Task: estimate the GGA-PBEsol result for a (101)-oriented surface of Zn-In compound ZnIn8 (space group #139) (8.2 Å thick film).
Answer: surface energy γ 0.5 J/m²

Q: What does vdW-DF2 give for a (10-10)-oriented surface of In2GaAs2Sb (space group #164) (3.4 Å thick film) (remark: doubtful: it includes the strain energy of another functional's geometry)?
A: The surface energy γ is 0.4 J/m².

Task: estimate the r²SCAN result for a (010)-oriented surface of GaAlPSb (space group #8) (6.1 Å thick film).
Answer: surface energy γ 0.6 J/m²

Task: estimate the MS0 result for a (100)-oriented surface of Rb2MgHF3 (space group #71) (6.1 Å thick film) (remark: doubtful: it includes the strain energy of another functional's geometry).
Answer: surface energy γ 0.4 J/m²

Task: estimate the HSE result for a (110)-oriented surface of Ta-Mn-Al compound TaMn4Al3 (space group #123) (10.6 Å thick film) (remark: doubtful: it includes the strain energy of another functional's geometry).
Answer: surface energy γ 1.7 J/m²

Task: estimate the r²SCAN result for a (10-10)-oriented surface of C14 Laves phase GdOs2 (9.1 Å thick film) (remark: doubtful).
Answer: surface energy γ 2.1 J/m²

Task: estimate the MACE-MPA-0 (machine-learned potential) result for the (100) surface of TiTa2W8 (space group C2/m) (15.6 Å film).
Answer: surface energy γ 3.4 J/m²

Task: estimate the HSE result for a (101)-oriented surface of gadolinium palladium antimonide (GdPdSb2) (space group #129) (8.0 Å thick film) (remark: doubtful: it includes the strain energy of another functional's geometry).
Answer: surface energy γ 0.8 J/m²

Q: What does GGA-PBEsol give for the (100) surface of InGaBSb3 (space group Imm2) (8.3 Å film)?
A: The surface energy γ is 0.5 J/m².

Task: estimate the LDA result for a (10-11)-oriented surface of AlB2-type scandium diboride (8.5 Å thick film) (remark: doubtful: it includes the strain energy of another functional's geometry).
Answer: surface energy γ 2.7 J/m²

Task: estimate the r²SCAN result for a (100)-oriented surface of vanadium molybdenum nitride (VMoN) (space group #129) (5.8 Å thick film).
Answer: surface energy γ 2.7 J/m²

Q: What does r2SCAN+SOC give for a (100)-oriented surface of Ag-Cu compound Ag3Cu (space group #129) (4.3 Å thick film) (remark: doubtful: it includes the strain energy of another functional's geometry)?
A: The surface energy γ is 1.2 J/m².

Task: estimate the r²SCAN result for a (010)-oriented surface of Sr-Zn-In compound Sr3ZnIn (space group #63) (10.8 Å thick film) (remark: doubtful: it includes the strain energy of another functional's geometry).
Answer: surface energy γ 0.3 J/m²

Q: What does r²SCAN give for the (10-10) surface of Sc2Hf3N4 (space group P-3m1) (5.5 Å film)?
A: The surface energy γ is 2.8 J/m².

Q: What does MACE-MPA-0 (machine-learned potential) give for a (100)-oriented surface of La2Y2Ge2O (space group #139) (11.3 Å thick film)?
A: The surface energy γ is 0.9 J/m².

Q: What does PET-OMat-S (machine-learned potential) give for a (100)-oriented surface of V-Mo compound VMo5 (space group #65) (4.4 Å thick film)?
A: The surface energy γ is 2.7 J/m².

Task: estimate the HSE result for a (110)-oriented surface of scandium vanadium carbide (Sc2VC2) (space group #15) (9.1 Å thick film) (remark: doubtful: it includes the strain energy of another functional's geometry).
Answer: surface energy γ 2.4 J/m²

Task: estimate the PET-MAD-S 1.6 (machine-learned potential) result for a (100)-oriented surface of Pd-Au-Cu compound Pd3Au3Cu2 (space group #71) (9.8 Å thick film).
Answer: surface energy γ 1.5 J/m²

Task: estimate the r²SCAN result for a (11-20)-oriented surface of cesium tin antimonide (CsSnSb) (space group #186) (6.7 Å thick film).
Answer: surface energy γ 0.2 J/m²

Task: estimate the HSE result for a (101)-oriented surface of Ag-Cu compound Ag9Cu (space group #83) (13.5 Å thick film) (remark: doubtful: it includes the strain energy of another functional's geometry).
Answer: surface energy γ 1.0 J/m²

Task: estimate the WC result for a (110)-oriented surface of Pt-Pd-In compound Pt2Pd4In (space group #12) (10.7 Å thick film) (remark: doubtful: it includes the strain energy of another functional's geometry).
Answer: surface energy γ 2.0 J/m²

Task: estimate the PET-OMAD-S (machine-learned potential) result for a (100)-oriented surface of barium zinc oxide (BaZnO2) (space group #62) (6.0 Å thick film).
Answer: surface energy γ 0.8 J/m²

Q: What does GGA-PBEsol give for a (10-10)-oriented surface of Pd-Ag-Sn compound Pd5AgSn3 (space group #193) (13.7 Å thick film)?
A: The surface energy γ is 1.1 J/m².

Q: What does HSE give for a (100)-oriented surface of zirconium nickel silicide (ZrNi2Si2) (space group #139) (11.2 Å thick film) (remark: doubtful: it includes the strain energy of another functional's geometry)?
A: The surface energy γ is 2.5 J/m².